| Compound | Symmetry | Theory | Heat of formation [eV per atom] |
|---|---|---|---|
| CNTa4 | C2/m | GGA-PBEsol | -0.8 |
| Rh2YZr | Fm-3m | r²SCAN | -0.8 |
| Cd8CuHg3Te12 | P1 | r²SCAN+rVV10 | -0.4 |
| Ge3LiTe4 | Amm2 | r²SCAN+rVV10 | -0.2 |
| InNb3O9 | P21/m | r²SCAN+rVV10 | -2.7 |
| AlZn2Zr2 | Fdd2 | r²SCAN | -0.4 |
| ordered Zr0.5Ti2.5N | P3m1 | r²SCAN | -1.0 |
| AgBHg2S4 | I-42m | r²SCAN | -0.3 |
| AlPt2Zn | Fm-3m | r²SCAN | -0.8 |
| In3Zr2 | P4/m | r²SCAN+rVV10 | -0.4 |
| Ac2Au3Zn | Fmmm | r²SCAN | -0.8 |
| Y4CuS3 | Cmmm | r²SCAN | -1.7 |
| AgCdGaTe3 | C2221 | r²SCAN | -0.4 |
| Cd3Zr2 | I4/mmm | r²SCAN | -0.1 |
| CsO6ScSe2 | P63 | r²SCAN+rVV10 | -1.9 |
| As2Fe2MgO9 | Pnma | r²SCAN+U | -1.7 |